DFT results

Within HSE06 hybrid DFT, NaZnSH in R-3m is found to have a formation energy from the elements of -0.7 eV atom⁻¹.
Within vdW-DF-cx, ZrIBr2 in Ama2, No. 40 is found to have a formation energy from the elements of -1.8 eV atom⁻¹.
SrAg2GaSi in I4mm was studied in r²SCAN-L, where its formation energy from the elements equals -0.3 eV atom⁻¹.
BeZnPb2SbPAs2 in P1, No. 1 was studied in DFT (PBEsol), where its formation energy from the elements equals 0.1 eV atom⁻¹.
La4S4TeSe in C2/m was studied in AM05, where its formation energy from the elements equals -2.0 eV atom⁻¹.
Within HSE06 hybrid DFT, GdNiAs in P63/mmc is found to have a formation energy from the elements of -1.2 eV atom⁻¹.
Ti2VBi in P4/mmm was studied in LAK, where its formation energy from the elements equals 0.1 eV atom⁻¹.
Within DFT (PBEsol), TaWMo4 in Cmmm, No. 65 is found to have a formation energy from the elements of -0.1 eV atom⁻¹.
CsRbCu4V2S8 in Pm, No. 6 was studied in r2SCAN meta-GGA, where its formation energy from the elements equals -1.0 eV atom⁻¹.
Ag2HgGeTe3S in Cm was studied in r2SCAN meta-GGA, where its formation energy from the elements equals -0.2 eV atom⁻¹.
Within r2SCAN meta-GGA, FrCs3Br4Cl4 in Amm2, No. 38 is found to have a formation energy from the elements of -1.6 eV atom⁻¹.
Within PET-OMAD-S (machine-learned potential), BaGa2Al4 in Cmmm, No. 65 is found to have a formation energy from the elements of -0.2 eV atom⁻¹.
Within PET-OMat-S+D3(BJ) (machine-learned potential), defect stannite zinc selenogallate is found to have a formation energy from the elements of -0.6 eV atom⁻¹.
Cs2BaSrF6 in Fm-3m, No. 225 was studied in r2SCAN meta-GGA, where its formation energy from the elements equals -3.6 eV atom⁻¹.
Within PET-MAD-S 1.6 (machine-learned potential), Na8SF6 in R-3 is found to have a formation energy from the elements of -2.5 eV atom⁻¹.
AuCuGa2Se4 in I-4, No. 82 was studied in r²SCAN+D3(BJ), where its formation energy from the elements equals -0.5 eV atom⁻¹.
Within r2SCAN meta-GGA, KRb3Tl2I6 in C2 is found to have a formation energy from the elements of -1.5 eV atom⁻¹.
Within r2SCAN meta-GGA, Cd2BiSbO6 in R-3, No. 148 is found to have a formation energy from the elements of -1.4 eV atom⁻¹.
Within rVV10, PbCdSSe in C2/m, No. 12 (remark: doubtful: it includes the strain energy of another functional's geometry) is found to have a formation energy from the elements of -0.6 eV atom⁻¹.
Within optPBE-vdW, InGa3P3Sb in P3m1, No. 156 is found to have a formation energy from the elements of -0.2 eV atom⁻¹.
MgZn5Se6 in P3m1, No. 156 was studied in r²SCAN+D3(BJ) (remark: doubtful: it includes the strain energy of another functional's geometry), where its formation energy from the elements equals -0.9 eV atom⁻¹.
Within HSE06 hybrid DFT, AgAlSe2 in P42/m (remark: doubtful: it includes the strain energy of another functional's geometry) is found to have a formation energy from the elements of -0.7 eV atom⁻¹.
Within optB88-vdW, Ru3Ir2Ag in P3m1, No. 156 is found to have a formation energy from the elements of 0.1 eV atom⁻¹.
Be2Zn3S3Se2 in R3m, No. 160 was studied in PET-OMat-S (machine-learned potential), where its formation energy from the elements equals -0.8 eV atom⁻¹.
Within SevenNet-l3i5 (machine-learned potential), orthorhombic LaGaO3 in Pnma is found to have a formation energy from the elements of -2.7 eV atom⁻¹.
ScGaAl2N4 in Pmm2, No. 25 was studied in DFT (PBEsol), where its formation energy from the elements equals -1.2 eV atom⁻¹.
Within LAK, CsRbSr2Bi2 in P4mm, No. 99 is found to have a formation energy from the elements of -0.8 eV atom⁻¹.
Within PBEsol+D3(BJ), RbBiS2 in R3m, No. 160 is found to have a formation energy from the elements of -0.9 eV atom⁻¹.
Within PET-OMat-S (machine-learned potential), HfZr2VN4 in P2/m, No. 10 is found to have a formation energy from the elements of -1.6 eV atom⁻¹.
Ag2CdSnS3Se in Cm was studied in HSE06 hybrid DFT, where its formation energy from the elements equals -0.5 eV atom⁻¹.
Ba3Ti2SnO9 in P-3m1, No. 164 was studied in BLYP (remark: doubtful: it includes the strain energy of another functional's geometry), where its formation energy from the elements equals -3.0 eV atom⁻¹.
K2PbSeTe in P21/m was studied in TM, where its formation energy from the elements equals -0.8 eV atom⁻¹.